DFT results

Crystal, Symmetry, System, Functional, Remark, Result
Zn2CdO3, Cc, "neutral O vacancy (VO) (site 2 of 3), 36-atom cell, from the pure elements", r²SCAN+rVV10, doubtful: it includes the strain energy of another functional's geometry, formation energy E_f 3.7 eV
GaInS2, C2/c, -, PBEsol, doubtful, Hill-averaged Poisson ratio 0.293; transverse wave speed c_T in a polycrystalline solid 1.603 km/s; Debye temperature (elastic) 186.9 K
WCaO4, P2/c, "neutral W vacancy (VW), 24-atom cell, from the pure elements", r²SCAN+D3(BJ), -, formation energy E_f 13.5 eV
Ir4Fe, C2/m, "Zn substitutional on Fe (ZnFe), 1 in 6", MACE-MPA-0 (machine-learned potential), -, substitutional energy 0.2 eV
NbAlO4, I41md, -, PBEsol, -, lowest optical phonon frequency at Γ (imaginary shown as negative) 64.97 1/cm
IrMnCaGe2, I-4m2, "Ni substitutional on Ir (NiIr), 11.1% Ni", r²SCAN, -, electronic density of states near the Fermi level (within about 0.4 eV) 0.388 states/eV per atom; spin polarization P close to the Fermi level 13.69 %; M_tot per cell 27.23 μ_B; maximum spin magnetic moment on a single atom 3.460 μ_B
Mg3ZnGa4, P-1, "neutral Zn-on-Ga antisite, 32-atom cell, from the pure elements", r²SCAN, -, formation energy E_f 0.0 eV
InRh2La2 (100) surface, P4/mbm, 3.8 Å film, MS-B86bl, doubtful, vacuum work function 2.1 eV
Rh2La3, R-3, -, r²SCAN+SOC, -, electronic density of states near the Fermi level (within about 0.4 eV) 0.785 states/eV per atom
PtTiSi2 (100) surface, Pmn21, 6.0 Å film, HSE06, doubtful: it includes the strain energy of another functional's geometry, surface energy γ 1.2 J/m2
In4AlN2As3, R3m, -, HSE12, -, calculated bandgap 0.0 eV
Pd2US4, C2/c, "P substitutional on S (PS), 1 in 16", LDA, -, maximum spin magnetic moment on a single atom 1.566 μ_B
Cd2ZnS3, P63mc, -, HSE12, -, calculated bandgap 2.7 eV
PtRh2Nb, P4/mmm, "neutral Pt vacancy (VPt), 32-atom cell, from the pure elements", mBEEF, doubtful: it includes the strain energy of another functional's geometry, formation energy E_f 3.2 eV
CuNi3 (010) surface, C2/m, 3.7 Å film, HSE06, -, calculated bandgap 0.0 eV
BaSrPd2P2, P-3m1, "As substituting for P, 1 in 8", LDA, -, electronic density of states near the Fermi level (within about 0.4 eV) 0.589 states/eV per atom
Fr5HF4 (001) surface, I4/m, 9.2 Å film, r²SCAN+D4, -, conduction band minimum below the vacuum level 0.4 eV
Cu5Pd4 (110) surface, I4/mmm, 5.7 Å film, PBEsol, -, vacuum work function 4.8 eV
MnAl, P4/mmm, "Hg substituting for Al, 1 in 16", PBEsol+DMFT, -, largest lasting magnetic moment of any d shell in the paramagnetic regime 2.409 μ_B; instantaneous d-shell moment (maximum over sites) 2.856 μ_B
Zn2RuSi (10-10) surface, P63/mmc, 10.3 Å film, LDA, doubtful, electronic density of states near the Fermi level (within about 0.2 eV) 0.441 states/eV per atom
Rb6Ag3Cr3Se2Cl16, P1, far pair, HLE17, -, maximum spin magnetic moment on a single atom 3.257 μ_B
ZrGe2O6, C2/c, -, HSE06, -, calculated maximum gap around the Fermi energy 6.092 eV; calculated energy gap between occupied and unoccupied states 6.092 eV
CuCo2O4, Fd-3m, "neutral O vacancy, 28-atom cell", HSE12s, -, M_tot per cell 4 μ_B; maximum spin magnetic moment on a single atom 0.868 μ_B
InTi4N2S, P-6m2, "Tl substitutional on In (TlIn), 1 in 4", PBEsol, -, electronic density of states near the Fermi level (within about 0.4 eV) 0.485 states/eV per atom